Computed values

Formula; Space group; Case; Functional; Result
La4AlGa3; Cm; +2% biaxial strain in the (001) plane; HSE; "density of states within about 0.2 eV of the Fermi level 0.662 states/eV per atom; energy relative to the unstrained cell 6.305 meV/atom; mean in-plane stress, positive in tension 1.739 GPa"
CaZn4; I4/mmm; -; LAK; density of states within about 0.2 eV of the Fermi level 0.463 states/eV per atom
intermetallic CoNi₃Cu₂Sn₂; Fmmm; at p = 1.5 GPa; GGA-PBEsol; density of states within about 0.2 eV of the Fermi level 0.441 states/eV per atom
intermetallic RuRhPtAl₃; Amm2; ε_biax = -1.5% in the (001) plane; AM05; density of states within about 0.2 eV of the Fermi level 0.211 states/eV per atom
lanthanum indium germanide LaInGe; C2/m; -; r2SCAN+D3(BJ); density of states within about 0.2 eV of the Fermi level 0.434 states/eV per atom
D1a WNi₄; -; -; r2SCAN+SOC; density of states within about 0.2 eV of the Fermi level 0.865 states/eV per atom
intermetallic AuCu₃; Pmmm; -; LDA; "density of states within about 0.2 eV of the Fermi level 0.281 states/eV per atom; mean Fermi velocity 9.504 10⁵ m/s"
C1 O2 Ti6; P3̄1m; -; r²SCAN; density of states within about 0.2 eV of the Fermi level 0.748 states/eV per atom